Computed values

1. Cd4HgS2Se3 (R3m, No. 160): PET-MAD-S 1.6+D3(BJ) (machine-learned potential) shear modulus (VRH average) 13.94 GPa, Young's modulus (Voigt–Reuss–Hill average) 38.53 GPa, elastic modulus C11 77.60 GPa, elastic modulus C12 44.63 GPa, elastic modulus C13 40.45 GPa, elastic modulus C33 84.02 GPa
2. TiAuTl (F-43m): r²SCAN shear modulus (VRH average) 34.68 GPa, Young's modulus (Voigt–Reuss–Hill average) 94.22 GPa, elastic modulus C11 142.5 GPa, elastic modulus C12 95.02 GPa, elastic modulus C44 44.70 GPa, Poisson's ratio from the Hill-averaged bulk and shear moduli 0.358
3. Ti5Ru4Rh (P4/mmm, No. 123): PET-OMAD-S (machine-learned potential) shear modulus (VRH average) 91.71 GPa, Young's modulus (Voigt–Reuss–Hill average) 239.1 GPa, elastic modulus C11 344.4 GPa, elastic modulus C12 136.3 GPa, elastic modulus C13 129.0 GPa, elastic modulus C33 348.9 GPa
4. Rb2NiBi2 (Cmcm, No. 63): PET-OMat-S+D3(BJ) (machine-learned potential) shear modulus (VRH average) 9.74 GPa, Young's modulus (Voigt–Reuss–Hill average) 23.97 GPa, maximum zone-centre phonon frequency ω_max of the modelled cell 238.0 cm^-1, Poisson's ratio from the Hill-averaged bulk and shear moduli 0.231, longitudinal acoustic velocity (polycrystalline average) 2.087 km s⁻¹, transverse acoustic velocity v_T in polycrystalline form 1.235 km s⁻¹